Calculated properties

- polar orthorhombic (Pca21) Hf0.5Zr0.5O2 with N on 1.56% of the anion sites and F on 1.56% of the anion sites, stress-free, one quasi-random Hf16Zr16O62NF cell: GGA-PBEsol (remark: not checked against measurements) ε∞ (mean) 5.34
- ZrO2, tetragonal, S.G. P42/nmc, 6.25% of cation sites occupied by Si, Zr30Si2O64 SQS supercell, one configuration, matched to the polar phase's (001) plane at -1% biaxial strain, own lowest-energy orientation: GGA-PBEsol (remark: not checked against measurements; the tetragonal cell is distorted, and is tetragonal only on average) ε∞ (mean) 5.39
- polar orthorhombic (Pca21) HfO2 with Lu on 12.5% of the cation sites and compensating vacancies on 3.12% of the O sites, fully relaxed, single Hf28Lu4O62 SQS: LDA (remark: not checked against measurements) ε∞ (mean) 5.02
- monoclinic (P21/c) Hf0.5Zr0.5O2 with Ba on 3.12% of the cation sites and compensating vacancies on 1.56% of the O sites, stress-free, one quasi-random Zr16Hf15BaO63 cell: r²SCAN+rVV10 (remark: not checked against measurements) ε∞ (mean) 4.73
- tetragonal (P42/nmc) ZrO2 with Ce on 6.25% of the cation sites, clamped to the polar phase's (111) plane at +2% biaxial strain, in its own lowest orientation, one quasi-random Zr30Ce2O64 cell: r²SCAN (remark: not checked against measurements; the tetragonal cell is distorted, and is tetragonal only on average) ε∞ (mean) 5.14
- monoclinic (P21/c) ZrO2 with Te on 6.25% of the cation sites, stress-free, one quasi-random Zr30Te2O64 cell: HSE06 (remark: not checked against measurements) ε∞ (mean) 4.60
- Ca- and W-codoped o-ZrO2 (Pca2₁), Ca at 6.25% and W at 6.25% of the cation sublattice, fully relaxed, single Zr28Ca2W2O64 SQS: GGA-PBEsol (remark: not checked against measurements) ε∞ (mean) 5.57
- P42/nmc tetragonal HfO2, In on 6.25% of cation sites, compensating O vacancies on 1.56% of O sites, Hf30In2O63 SQS supercell, one configuration, matched to the polar phase's (001) plane at -2% biaxial strain, own lowest-energy orientation: r²SCAN (remark: not checked against measurements; the tetragonal cell is distorted, and is tetragonal only on average) ε∞ (mean) 4.69